Computed values

## La$_{5}$Ni$_{2}$B$_{2}$N$_{5}$ [I4/mmm]
r²SCAN results
enthalpy of formation: -1.26 eV per atom

## Hf2TiS6 [C2/m]
rev-vdW-DF2 results
enthalpy of formation: -1.55 eV per atom

## Cs$_{5}$RbIn$_{2}$Bi$_{2}$As$_{2}$ [C2]
r2SCAN+rVV10 results
enthalpy of formation: -0.57 eV per atom

## BaTiV$_{2}$O$_{6}$ [Cmc2$_{1}$]
r2SCAN+U results
enthalpy of formation: -2.91 eV per atom

## Nb2MoO8 [P21]
r2SCAN+rVV10 results
enthalpy of formation: -2.62 eV per atom

## K2RuOsO6 [R3]
r2SCAN+rVV10 results
enthalpy of formation: -1.44 eV per atom

## SnSb2 [P4/mmm]
r2SCAN+rVV10 results
enthalpy of formation: 0.05 eV per atom

## BaRe$_{4}$B$_{4}$ [P4$_{2}$/n]
r²SCAN results
enthalpy of formation: -0.13 eV per atom

## Ba$_{2}$LaAu$_{2}$Zn [P4/mmm]
r²SCAN results
enthalpy of formation: -0.58 eV per atom

## TaVCS$_{2}$ [Pnma]
r²SCAN results
enthalpy of formation: -0.95 eV per atom

## TiV$_{2}$C$_{3}$ [P2$_{1}$/m]
r²SCAN results
enthalpy of formation: -0.69 eV per atom

## GaNbO4 [C2/m]
HSE06 results
enthalpy of formation: -2.44 eV per atom